DFT results

formula & space group & method & elastic constant C$_{11}$ [GPa] & elastic constant C$_{12}$ [GPa] & elastic constant C$_{13}$ [GPa] & elastic constant C$_{22}$ [GPa] & elastic constant C$_{23}$ [GPa] & elastic constant C$_{33}$ [GPa] \\
\hline
Al11 Hf4 Si1 & Pmmm, No. 47 & DFT-r2SCAN & 217 & 76.7 & 60.8 & 211 & 58.1 & 221 \\